{"formula": "amorphous InGaZnO4 of low density (5.53 g/cm³)", "case": "O atom (neighbours Zn at 1.94 Å (which has 4 O), Zn at 1.97 Å (2 O), Ga at 1.97 Å (4 O), In at 2.15 Å (5 O); 3.28 Å from the defect) at an O vacancy holding one H (charge 0; as H on metal; the missing O was bonded to 1 In and 2 Zn; nearest metals Zn at 1.5 Å, Zn at 2.2 Å, In at 2.3 Å, Ga at 3.0 Å and Zn at 3.4 Å)", "xc": "HSE06 on r2SCAN geometries", "remark": "a learned potential made the glass; it may ionize in a larger cell; this form is never the stable one in HSE06", "s contribution to the local spin moment in the PAW sphere [electrons]": 0.004, "on-site p spin magnetisation within the PAW radius [electrons]": 0.031}